DFT results

## Ca2PdPt4Ga3 in P-4m2
r2SCAN meta-GGA results
Pd quadrupolar coupling magnitude: 31.2 MHz
highest-frequency Pd NQR line: 9.35 MHz

## Sc2VInC in P4/mmm
r2SCAN meta-GGA results
V quadrupolar coupling magnitude: 16.9 MHz
highest-frequency V NQR line: 3.62 MHz
V_zz(In): -4.03 ×10²¹ V/m²
asymmetry parameter of the electric field gradient at In: 0.00
In quadrupolar coupling magnitude: 75.1 MHz
highest-frequency In NQR line: 12.5 MHz

## Li2CuTaSe4 in No. 111
r2SCAN+rVV10 results
Cu quadrupolar coupling magnitude: 7.79 MHz
highest-frequency Cu NQR line: 3.90 MHz
V_zz(Ta): -9.21 ×10²¹ V/m²
asymmetry parameter of the electric field gradient at Ta: 0.00
Ta quadrupolar coupling magnitude: 706 MHz
highest-frequency Ta NQR line: 151 MHz

## MnNi4Pt4 in No. 139
r2SCAN meta-GGA results
Ni quadrupolar coupling magnitude: 8.96 MHz
highest-frequency Ni NQR line: 4.80 MHz

## CuScW2O8 in P-1
r2SCAN meta-GGA results
Sc quadrupolar coupling magnitude: 15.9 MHz
highest-frequency Sc NQR line: 3.06 MHz
V_zz(W): 19.1 ×10²¹ V/m²
asymmetry parameter of the electric field gradient at W: 0.61

## V5RuGa2 in No. 115
r2SCAN meta-GGA results
Ga quadrupolar coupling magnitude: 6.52 MHz
highest-frequency Ga NQR line: 3.28 MHz

## MgPd2ZnGa in P21/m
r2SCAN meta-GGA results
Zn quadrupolar coupling magnitude: 5.67 MHz
highest-frequency Zn NQR line: 1.69 MHz
V_zz(Ga): -3.91 ×10²¹ V/m²
asymmetry parameter of the electric field gradient at Ga: 0.22
Ga quadrupolar coupling magnitude: 16.2 MHz
highest-frequency Ga NQR line: 8.16 MHz

## CsRb2OsO4 in No. 119
r2SCAN meta-GGA results
O quadrupolar coupling magnitude: 6.22 MHz
highest-frequency O NQR line: 1.85 MHz

## Zr5Ga2Bi2 in No. 64
r2SCAN meta-GGA results
Bi quadrupolar coupling magnitude: 174 MHz
highest-frequency Bi NQR line: 28.4 MHz

## NaCuNpCl6 in No. 163
r2SCAN+U+rVV10 results
Cu quadrupolar coupling magnitude: 1.19 MHz
highest-frequency Cu NQR line: 0.595 MHz
V_zz(Cl): -5.58 ×10²¹ V/m²
asymmetry parameter of the electric field gradient at Cl: 0.31
Cl quadrupolar coupling magnitude: 11.0 MHz
highest-frequency Cl NQR line: 5.60 MHz

## Dy4GaSbS9 in Aea2
r2SCAN meta-GGA results
Sb quadrupolar coupling magnitude: 335 MHz
highest-frequency Sb NQR line: 94.0 MHz

## Ti2MnCo5B2 in No. 127
r2SCAN meta-GGA results
Mn quadrupolar coupling magnitude: 15.7 MHz
highest-frequency Mn NQR line: 4.70 MHz
V_zz(B): -0.30 ×10²¹ V/m²
asymmetry parameter of the electric field gradient at B: 0.46
B quadrupolar coupling magnitude: 0.299 MHz
highest-frequency B NQR line: 0.155 MHz